Calculated properties

| compound | symmetry | system | method | remark | surface energy per unit area [J m⁻²] |
|---|---|---|---|---|---|
| CaSiN2 | I-42d | (110) surface, 5.5 Å film | DFT-LDA | doubtful: it includes the strain energy of another functional's geometry | 1.89 |
| (101)-oriented Y₅Ag surface | No. 123 | 13.6 Å thick film | SevenNet-0 (machine-learned potential) | - | 0.75 |
| (100)-oriented Ta₂NbMo₅ surface | No. 139 | 6.7 Å thick film | SevenNet-l3i5 (machine-learned potential) | - | 2.32 |
| (110)-oriented MoCoGa surface | No. 216 | 5.9 Å thick film | MACE-MPA-0 (machine-learned potential) | - | 1.98 |
| (001)-oriented BaAgI₃ surface | No. 12 | 20.3 Å thick film | r2SCAN meta-GGA | - | 0.18 |
| (100)-oriented BaAgCuSb₂ surface | No. 129 | 9.4 Å thick film | HSE06 hybrid DFT | doubtful: it includes the strain energy of another functional's geometry | 0.65 |
| (001)-oriented WMo₂Si₆ surface | No. 69 | 13.6 Å thick film | PET-MAD-S 1.6 (machine-learned potential) | - | 2.11 |
| (101̄1)-oriented Cu₆Al surface | No. 166 | 11.2 Å thick film | GGA-PBEsol | - | 1.49 |
| (110)-oriented CuBi₃O₆ surface | No. 10 | 12.6 Å thick film | vdW-DF3-opt2 | doubtful: it includes the strain energy of another functional's geometry | 0.57 |
| (110)-oriented CrFeSb₄ surface | No. 10 | 8.3 Å thick film | PET-OMat-S (machine-learned potential) | - | 0.64 |
| (100)-oriented ordered Hf₀.₅Ti₀.₅NiSi surface | No. 31 | 7.4 Å thick film | TM | doubtful: it includes the strain energy of another functional's geometry | 2.99 |
| BaAl2Ge2 | I4/mmm | (101) surface, 4.0 Å film | SevenNet-l3i5 (machine-learned potential) | - | 0.56 |